Simulation summary

monoclinic ZrO2 (P21/c), magnesium-titanium pair (Mg(Zr)–Ti(Zr)), lowest formation energy configuration for each q; HSE (remark: not checked against measurements); lowest principal value of the elastic dipole (positive if it expands the crystal) (charge 0): -13.9 eV; middle principal value of the elastic dipole (positive if it expands the crystal) (charge 0): -8.9 eV; highest principal value of the elastic dipole (positive if it expands the crystal) (charge 0): -0.6 eV